Calculated properties

rev-vdW-DF2 predicts that an adlayer of acac on Al/Cu-terminated η2-CuAl(001) (axes b < c < a) (1.23 nm² cell, acac: acetylacetonate) (remark: not checked against measurements; the surface itself rearranges; at best metastable in rev-vdW-DF2; the program warned about an electronic state; may be far too high, as forms that rebuild the surface were set aside) has a mean formation energy per adsorbate at 4.9 per nm², referenced to CH<sub>4</sub>(g), H<sub>2</sub>O(g) and H<sub>2</sub>(g) of 4.43 eV.
optB88-vdW//rev-vdW-DF2 gives an adlayer of SiF on Ir(100) (1.19 nm² cell) (remark: lies above a mixture of thinner and denser layers in rev-vdW-DF2) a mean formation energy per adsorbate at 2.5 per nm², referenced to HF(g), SiH<sub>4</sub>(g) and H<sub>2</sub>(g) of -4.10 eV.
r²SCAN+rVV10//rev-vdW-DF2 gives an adlayer of CuCp on Al/Cu-terminated θ-CuAl2(101) (slab cell with a surface area of 1.88 nm²) (remark: not checked against measurements) an E<sub>f</sub> per adsorbate at 0.5 nm⁻² (average, referenced to Cu(s), CH<sub>4</sub>(g) and H<sub>2</sub>(g)) of 5.59 eV, an E<sub>f</sub> per adsorbate at 1.1 nm⁻² (average, referenced to Cu(s), CH<sub>4</sub>(g) and H<sub>2</sub>(g)) of 5.59 eV, an E<sub>f</sub> per adsorbate at 2.7 nm⁻² (average, referenced to Cu(s), CH<sub>4</sub>(g) and H<sub>2</sub>(g)) of 5.86 eV, an E<sub>f</sub> per adsorbate at 3.2 nm⁻² (average, referenced to Cu(s), CH<sub>4</sub>(g) and H<sub>2</sub>(g)) of 6.00 eV, an E<sub>f</sub> per adsorbate at 4.3 nm⁻² (average, referenced to Cu(s), CH<sub>4</sub>(g) and H<sub>2</sub>(g)) of 6.12 eV and an E<sub>f</sub> per adsorbate at 5.3 nm⁻² (average, referenced to Cu(s), CH<sub>4</sub>(g) and H<sub>2</sub>(g)) of 6.82 eV.
RPBE//rev-vdW-DF2 predicts that the Rh(100) surface with a 2,4-pentanedionate adlayer (1.82 nm² cell, acac: acetylacetonate) (remark: not checked against measurements) has a mean formation energy per adsorbate at 0.6 per nm², referenced to CH<sub>4</sub>(g), H<sub>2</sub>O(g) and H<sub>2</sub>(g) of 6.21 eV, a mean formation energy per adsorbate at 1.1 per nm², referenced to CH<sub>4</sub>(g), H<sub>2</sub>O(g) and H<sub>2</sub>(g) of 6.18 eV, a mean formation energy per adsorbate at 1.7 per nm², referenced to CH<sub>4</sub>(g), H<sub>2</sub>O(g) and H<sub>2</sub>(g) of 6.22 eV, a mean formation energy per adsorbate at 2.2 per nm², referenced to CH<sub>4</sub>(g), H<sub>2</sub>O(g) and H<sub>2</sub>(g) of 6.45 eV, a mean formation energy per adsorbate at 2.8 per nm², referenced to CH<sub>4</sub>(g), H<sub>2</sub>O(g) and H<sub>2</sub>(g) of 6.83 eV and a mean formation energy per adsorbate at 3.3 per nm², referenced to CH<sub>4</sub>(g), H<sub>2</sub>O(g) and H<sub>2</sub>(g) of 7.00 eV.
rev-vdW-DF2 gives an adlayer of OH on Al-terminated D023-ZrAl3(110) (1.47 nm² cell) (remark: not checked against measurements; the surface itself rearranges; at best metastable in rev-vdW-DF2; may be far too high, as forms that rebuild the surface were set aside) an E<sub>form</sub> per adsorbate (mean, 19.0 nm⁻², reference states H<sub>2</sub>O(g), H<sub>2</sub>(g)) of -1.27 eV.
optB88-vdW//rev-vdW-DF2 predicts that an adlayer of atomic Ni on Ni/Si-terminated NiSi(010) (axes b < a < c) (1.16 nm² cell) (remark: not checked against measurements; the surface itself rearranges; at best metastable in rev-vdW-DF2; lies above a mixture of thinner and denser layers in rev-vdW-DF2; may be far too high, as forms that rebuild the surface were set aside) has an integral formation energy per adsorbate at 20.8 nm⁻², Ni(s) reference of 0.04 eV.
optB88-vdW//rev-vdW-DF2 predicts that Al-terminated Ni<sub>2</sub>Al<sub>3</sub>(10-11) with an adlayer of C atoms (slab cell with a surface area of 1.21 nm²) (remark: not checked against measurements) has an E<sub>form</sub> per adsorbate (mean, 0.8 nm⁻², reference states CH<sub>4</sub>(g), H<sub>2</sub>(g)) of 0.99 eV and an E<sub>form</sub> per adsorbate (mean, 4.1 nm⁻², reference states CH<sub>4</sub>(g), H<sub>2</sub>(g)) of 1.42 eV.
optB88-vdW//rev-vdW-DF2 gives an N,N'-dimethylacetamidinate (Me-amd) adlayer on Al/Ru-terminated RuAl(110) (1.77 nm² cell, Me-amd: N,N'-dimethylacetamidinate) (remark: not checked against measurements) a mean formation energy per adsorbate at 0.6 per nm², referenced to CH<sub>4</sub>(g), NH<sub>3</sub>(g) and H<sub>2</sub>(g) of 2.70 eV, a mean formation energy per adsorbate at 1.1 per nm², referenced to CH<sub>4</sub>(g), NH<sub>3</sub>(g) and H<sub>2</sub>(g) of 2.61 eV, a mean formation energy per adsorbate at 1.7 per nm², referenced to CH<sub>4</sub>(g), NH<sub>3</sub>(g) and H<sub>2</sub>(g) of 2.55 eV, a mean formation energy per adsorbate at 2.3 per nm², referenced to CH<sub>4</sub>(g), NH<sub>3</sub>(g) and H<sub>2</sub>(g) of 2.60 eV, a mean formation energy per adsorbate at 2.8 per nm², referenced to CH<sub>4</sub>(g), NH<sub>3</sub>(g) and H<sub>2</sub>(g) of 2.66 eV and a mean formation energy per adsorbate at 3.4 per nm², referenced to CH<sub>4</sub>(g), NH<sub>3</sub>(g) and H<sub>2</sub>(g) of 2.77 eV.